Simulation summary

rhombohedral ordered Sn₀.₂₅Ge₀.₇₅Te (#160) | HSE06 hybrid DFT | mixing energy relative to GeTe and SnTe in the R3m structure: 17.96 meV per atom